We ran ωB97M-V/SMD//B3LYP-D4 on the Ge–O bond-breaking reaction in aqueous OH⁻ etching of SiGe oxide, modeled by the Ge(OH)₂F-OSiH₃ cluster (3 extra explicit H2O, [etchant] = 1 M, associative pathway) (remark: this method missed its lab check) and found that its electronic energy of adduct IM1 with respect to the separated reactants is -89.4 kJ mol⁻¹, its electronic energy change from the isolated reactants to transition state 2 (hydrogen transfer) is -74.5 kJ mol⁻¹, its electronic energy of the addition intermediate Int2 relative to the separated-reactant asymptote is -82.8 kJ mol⁻¹, its ΔE(TS3) vs. separated reactants (2 H transfers) is -77.4 kJ mol⁻¹ and its electronic energy of INT3 (adduct) relative to the separated reactants is -150.6 kJ mol⁻¹.